Simulation summary

## gaseous cyclo[CH2CH2CH2CH2CH2CH2CHCH], 10 Pa in 100 Pa of N2
unimolecular rate theory on ωB97M(2)//PBE0-D3(BJ) results
remark: the same calculation in ωB97M-V missed its lab check on main-group rates; faster routes may be missing
log10 of the total one-step unimolecular decomposition rate in s⁻¹ (100 °C): -26.6
log10 of the total one-step unimolecular decomposition rate in s⁻¹ (200 °C): -18.3
log10 of the total one-step unimolecular decomposition rate in s⁻¹ (300 °C): -12.8
log10 of the total one-step unimolecular decomposition rate in s⁻¹ (400 °C): -8.9
temperature at which the total one-step unimolecular decomposition rate reaches 0.01 s⁻¹: 685 °C

## gaseous Al(CH3CH(CH2)CH3)Br2, 10 Pa mixed with 100 Pa of N2
unimolecular rate theory on ωB97M(2)//PBE0-D3(BJ) results
remark: the same calculation in ωB97M-V missed its lab check on main-group rates
log10 of the total one-step unimolecular decomposition rate in s⁻¹ (100 °C): -5.0
log10 of the total one-step unimolecular decomposition rate in s⁻¹ (200 °C): -1.3
log10 of the total one-step unimolecular decomposition rate in s⁻¹ (300 °C): 1.2
log10 of the total one-step unimolecular decomposition rate in s⁻¹ (400 °C): 2.9
temperature at which the total one-step unimolecular decomposition rate reaches 0.01 s⁻¹: 175 °C

## gaseous SiH3OCH(CH3)2, 10 Pa mixed with 100 Pa of N2
unimolecular rate theory on ωB97M(2)//PBE0-D3(BJ) results
remark: the same calculation in ωB97M-V missed its lab check on main-group rates
log10 of the total one-step unimolecular decomposition rate in s⁻¹ (100 °C): -22.0
log10 of the total one-step unimolecular decomposition rate in s⁻¹ (200 °C): -14.5
log10 of the total one-step unimolecular decomposition rate in s⁻¹ (300 °C): -9.6
log10 of the total one-step unimolecular decomposition rate in s⁻¹ (400 °C): -6.1
temperature at which the total one-step unimolecular decomposition rate reaches 0.01 s⁻¹: 570 °C

## gaseous Si2Cl6, 10 Pa mixed with 100 Pa of N2
unimolecular rate theory on r2SCAN-D4//PBE0-D3(BJ) results
remark: the same calculation in ωB97M-V missed its lab check on main-group rates
log10 of the total one-step unimolecular decomposition rate in s⁻¹ (100 °C): -13.5
log10 of the total one-step unimolecular decomposition rate in s⁻¹ (200 °C): -7.7
log10 of the total one-step unimolecular decomposition rate in s⁻¹ (300 °C): -4.0
log10 of the total one-step unimolecular decomposition rate in s⁻¹ (400 °C): -1.3
temperature at which the total one-step unimolecular decomposition rate reaches 0.01 s⁻¹: 370 °C

## gaseous Al(C2H5)I2, 10 Pa mixed with 100 Pa of N2
unimolecular rate theory on CCSD(T)//PBE0-D3(BJ) results
remark: the same calculation in ωB97M-V missed its lab check on main-group rates
log10 of the total one-step unimolecular decomposition rate in s⁻¹ (100 °C): -8.9
log10 of the total one-step unimolecular decomposition rate in s⁻¹ (200 °C): -4.3
log10 of the total one-step unimolecular decomposition rate in s⁻¹ (300 °C): -1.3
log10 of the total one-step unimolecular decomposition rate in s⁻¹ (400 °C): 0.8
temperature at which the total one-step unimolecular decomposition rate reaches 0.01 s⁻¹: 275 °C

## gaseous Al(N(CH3)2)(C2H5)2, 10 Pa in 100 Pa of N2
unimolecular rate theory on PBE0-D3(BJ) results
remark: the same calculation in ωB97M-V missed its lab check on main-group rates
log10 of the total one-step unimolecular decomposition rate in s⁻¹ (100 °C): -8.7
log10 of the total one-step unimolecular decomposition rate in s⁻¹ (200 °C): -4.1
log10 of the total one-step unimolecular decomposition rate in s⁻¹ (300 °C): -1.1
log10 of the total one-step unimolecular decomposition rate in s⁻¹ (400 °C): 1.1
temperature at which the total one-step unimolecular decomposition rate reaches 0.01 s⁻¹: 265 °C

## gaseous SiH3N(CH3)2, 10 Pa mixed with 100 Pa of N2
unimolecular rate theory on ωB97M(2)//PBE0-D3(BJ) results
remark: the same calculation in ωB97M-V missed its lab check on main-group rates
log10 of the total one-step unimolecular decomposition rate in s⁻¹ (100 °C): -23.7
log10 of the total one-step unimolecular decomposition rate in s⁻¹ (200 °C): -15.8
log10 of the total one-step unimolecular decomposition rate in s⁻¹ (300 °C): -10.6
log10 of the total one-step unimolecular decomposition rate in s⁻¹ (400 °C): -7.0
temperature at which the total one-step unimolecular decomposition rate reaches 0.01 s⁻¹: 600 °C

## gaseous Al(CH2CHCH2)I2, 10 Pa mixed with 100 Pa of N2
unimolecular rate theory on CCSD(T)//PBE0-D3(BJ) results
remark: the same calculation in ωB97M-V missed its lab check on main-group rates
log10 of the total one-step unimolecular decomposition rate in s⁻¹ (100 °C): -14.0
log10 of the total one-step unimolecular decomposition rate in s⁻¹ (200 °C): -8.3
log10 of the total one-step unimolecular decomposition rate in s⁻¹ (300 °C): -4.5
log10 of the total one-step unimolecular decomposition rate in s⁻¹ (400 °C): -1.7
temperature at which the total one-step unimolecular decomposition rate reaches 0.01 s⁻¹: 385 °C

## gaseous AlH2F, 10 Pa mixed with 100 Pa of N2
unimolecular rate theory on ωB97M-V//PBE0-D3(BJ) results
remark: this method missed its lab check on main-group rates
log10 of the total one-step unimolecular decomposition rate in s⁻¹ (100 °C): -34.0
log10 of the total one-step unimolecular decomposition rate in s⁻¹ (200 °C): -24.4
log10 of the total one-step unimolecular decomposition rate in s⁻¹ (300 °C): -18.1
log10 of the total one-step unimolecular decomposition rate in s⁻¹ (400 °C): -13.8

## gaseous cyclo[CH2CH2CH2CH2CHCH], 10 Pa mixed with 100 Pa of N2
unimolecular rate theory on PBE0-D3(BJ) results
remark: the same calculation in ωB97M-V missed its lab check on main-group rates; faster routes may be missing
log10 of the total one-step unimolecular decomposition rate in s⁻¹ (100 °C): -21.6
log10 of the total one-step unimolecular decomposition rate in s⁻¹ (200 °C): -14.3
log10 of the total one-step unimolecular decomposition rate in s⁻¹ (300 °C): -9.5
log10 of the total one-step unimolecular decomposition rate in s⁻¹ (400 °C): -6.1
temperature at which the total one-step unimolecular decomposition rate reaches 0.01 s⁻¹: 580 °C

## gaseous SiHBr3, 10 Pa mixed with 100 Pa of N2
unimolecular rate theory on CCSD(T)//PBE0-D3(BJ) results
remark: the same calculation in ωB97M-V missed its lab check on main-group rates
log10 of the total one-step unimolecular decomposition rate in s⁻¹ (100 °C): -22.4
log10 of the total one-step unimolecular decomposition rate in s⁻¹ (200 °C): -14.8
log10 of the total one-step unimolecular decomposition rate in s⁻¹ (300 °C): -9.8
log10 of the total one-step unimolecular decomposition rate in s⁻¹ (400 °C): -6.4
temperature at which the total one-step unimolecular decomposition rate reaches 0.01 s⁻¹: 610 °C

## gaseous SiHF3, 10 Pa in 100 Pa of N2
unimolecular rate theory on ωB97M-V//PBE0-D3(BJ) results
remark: this method missed its lab check on main-group rates
log10 of the total one-step unimolecular decomposition rate in s⁻¹ (100 °C): -35.6
log10 of the total one-step unimolecular decomposition rate in s⁻¹ (200 °C): -25.1
log10 of the total one-step unimolecular decomposition rate in s⁻¹ (300 °C): -18.3
log10 of the total one-step unimolecular decomposition rate in s⁻¹ (400 °C): -13.5

## gaseous PtO2, 10 Pa mixed with 100 Pa of N2
unimolecular rate theory on ωB97M(2)//PBE0-D3(BJ) results
remark: the same calculation in ωB97M-V missed its lab check on main-group rates; far from the other functionals
log10 of the total one-step unimolecular decomposition rate in s⁻¹ (100 °C): -51.0
log10 of the total one-step unimolecular decomposition rate in s⁻¹ (200 °C): -38.0
log10 of the total one-step unimolecular decomposition rate in s⁻¹ (300 °C): -29.6
log10 of the total one-step unimolecular decomposition rate in s⁻¹ (400 °C): -23.7

## gaseous Al(dmap)Cl2, 10 Pa in 100 Pa of N2, dmap: 1-dimethylamino-2-propoxide
unimolecular rate theory on PBE0-D3(BJ) results
remark: the same calculation in ωB97M-V missed its lab check on main-group rates
log10 of the total one-step unimolecular decomposition rate in s⁻¹ (100 °C): -22.2
log10 of the total one-step unimolecular decomposition rate in s⁻¹ (200 °C): -14.1
log10 of the total one-step unimolecular decomposition rate in s⁻¹ (300 °C): -8.4
log10 of the total one-step unimolecular decomposition rate in s⁻¹ (400 °C): -4.5
temperature at which the total one-step unimolecular decomposition rate reaches 0.01 s⁻¹: 480 °C

## gaseous Al(CH3CH(CH2)CH3)2Br, 10 Pa mixed with 100 Pa of N2
unimolecular rate theory on CCSD(T)//PBE0-D3(BJ) results
remark: the same calculation in ωB97M-V missed its lab check on main-group rates
log10 of the total one-step unimolecular decomposition rate in s⁻¹ (100 °C): -3.8
log10 of the total one-step unimolecular decomposition rate in s⁻¹ (200 °C): -0.3
log10 of the total one-step unimolecular decomposition rate in s⁻¹ (300 °C): 2.1
log10 of the total one-step unimolecular decomposition rate in s⁻¹ (400 °C): 3.7
temperature at which the total one-step unimolecular decomposition rate reaches 0.01 s⁻¹: 145 °C

## gaseous Al(CH3CH(CH2)CH3)2(MeCp), 10 Pa in 100 Pa of N2
unimolecular rate theory on CCSD(T)//PBE0-D3(BJ) results
remark: the same calculation in ωB97M-V missed its lab check on main-group rates
log10 of the total one-step unimolecular decomposition rate in s⁻¹ (100 °C): -7.3
log10 of the total one-step unimolecular decomposition rate in s⁻¹ (200 °C): -3.0
log10 of the total one-step unimolecular decomposition rate in s⁻¹ (300 °C): -0.2
log10 of the total one-step unimolecular decomposition rate in s⁻¹ (400 °C): 1.8
temperature at which the total one-step unimolecular decomposition rate reaches 0.01 s⁻¹: 230 °C

## gaseous Cu(dmap)2, 10 Pa in 100 Pa of N2, dmap: 1-dimethylamino-2-propoxide
unimolecular rate theory on r2SCAN-D4//PBE0-D3(BJ) results
remark: the same calculation in ωB97M-V missed its lab check on main-group rates
log10 of the total one-step unimolecular decomposition rate in s⁻¹ (100 °C): -6.3
log10 of the total one-step unimolecular decomposition rate in s⁻¹ (200 °C): -1.3
log10 of the total one-step unimolecular decomposition rate in s⁻¹ (300 °C): 1.3
log10 of the total one-step unimolecular decomposition rate in s⁻¹ (400 °C): 3.2
temperature at which the total one-step unimolecular decomposition rate reaches 0.01 s⁻¹: 180 °C

## gaseous Ti(N(CH3)2)4, 10 Pa mixed with 100 Pa of N2
unimolecular rate theory on r2SCAN-D4//PBE0-D3(BJ) results
remark: the same calculation in ωB97M-V missed its lab check on main-group rates
log10 of the total one-step unimolecular decomposition rate in s⁻¹ (100 °C): -10.7
log10 of the total one-step unimolecular decomposition rate in s⁻¹ (200 °C): -4.3
log10 of the total one-step unimolecular decomposition rate in s⁻¹ (300 °C): -0.2
log10 of the total one-step unimolecular decomposition rate in s⁻¹ (400 °C): 2.1
temperature at which the total one-step unimolecular decomposition rate reaches 0.01 s⁻¹: 250 °C

## gaseous AlH(CH3)2, 10 Pa mixed with 100 Pa of N2
unimolecular rate theory on PBE0-D3(BJ) results
remark: the same calculation in ωB97M-V missed its lab check on main-group rates; faster routes may be missing
log10 of the total one-step unimolecular decomposition rate in s⁻¹ (100 °C): -30.8
log10 of the total one-step unimolecular decomposition rate in s⁻¹ (200 °C): -19.9
log10 of the total one-step unimolecular decomposition rate in s⁻¹ (300 °C): -12.5
log10 of the total one-step unimolecular decomposition rate in s⁻¹ (400 °C): -7.8
temperature at which the total one-step unimolecular decomposition rate reaches 0.01 s⁻¹: 600 °C

## gaseous SiH3I, 10 Pa mixed with 100 Pa of N2
unimolecular rate theory on CCSD(T)//PBE0-D3(BJ) results
remark: the same calculation in ωB97M-V missed its lab check on main-group rates
log10 of the total one-step unimolecular decomposition rate in s⁻¹ (100 °C): -22.1
log10 of the total one-step unimolecular decomposition rate in s⁻¹ (200 °C): -14.8
log10 of the total one-step unimolecular decomposition rate in s⁻¹ (300 °C): -10.1
log10 of the total one-step unimolecular decomposition rate in s⁻¹ (400 °C): -6.9
temperature at which the total one-step unimolecular decomposition rate reaches 0.01 s⁻¹: 645 °C

## gaseous Al(CH3CH(CH2)CH3)2(CH3O), 10 Pa mixed with 100 Pa of N2
unimolecular rate theory on PBE0-D3(BJ) results
remark: the same calculation in ωB97M-V missed its lab check on main-group rates
log10 of the total one-step unimolecular decomposition rate in s⁻¹ (100 °C): -9.0
log10 of the total one-step unimolecular decomposition rate in s⁻¹ (200 °C): -4.4
log10 of the total one-step unimolecular decomposition rate in s⁻¹ (300 °C): -1.3
log10 of the total one-step unimolecular decomposition rate in s⁻¹ (400 °C): 0.9
temperature at which the total one-step unimolecular decomposition rate reaches 0.01 s⁻¹: 275 °C

## gaseous CH2CCHC(CH2)OH, 10 Pa mixed with 100 Pa of N2
unimolecular rate theory on r2SCAN-D4//PBE0-D3(BJ) results
remark: the same calculation in ωB97M-V missed its lab check on main-group rates; faster routes may be missing
log10 of the total one-step unimolecular decomposition rate in s⁻¹ (100 °C): -25.8
log10 of the total one-step unimolecular decomposition rate in s⁻¹ (200 °C): -17.6
log10 of the total one-step unimolecular decomposition rate in s⁻¹ (300 °C): -12.1
log10 of the total one-step unimolecular decomposition rate in s⁻¹ (400 °C): -8.1
temperature at which the total one-step unimolecular decomposition rate reaches 0.01 s⁻¹: 620 °C

## gaseous AlH2(CH3O), 10 Pa in 100 Pa of N2
unimolecular rate theory on PBE0-D3(BJ) results
remark: the same calculation in ωB97M-V missed its lab check on main-group rates
log10 of the total one-step unimolecular decomposition rate in s⁻¹ (100 °C): -15.6
log10 of the total one-step unimolecular decomposition rate in s⁻¹ (200 °C): -9.1
log10 of the total one-step unimolecular decomposition rate in s⁻¹ (300 °C): -5.0
log10 of the total one-step unimolecular decomposition rate in s⁻¹ (400 °C): -2.3
temperature at which the total one-step unimolecular decomposition rate reaches 0.01 s⁻¹: 410 °C

## gaseous Al(dmap)(CH3)2, 10 Pa in 100 Pa of N2, dmap: 1-dimethylamino-2-propoxide
unimolecular rate theory on r2SCAN-D4//PBE0-D3(BJ) results
remark: the same calculation in ωB97M-V missed its lab check on main-group rates
log10 of the total one-step unimolecular decomposition rate in s⁻¹ (100 °C): -18.5
log10 of the total one-step unimolecular decomposition rate in s⁻¹ (200 °C): -11.0
log10 of the total one-step unimolecular decomposition rate in s⁻¹ (300 °C): -5.7
log10 of the total one-step unimolecular decomposition rate in s⁻¹ (400 °C): -2.0
temperature at which the total one-step unimolecular decomposition rate reaches 0.01 s⁻¹: 400 °C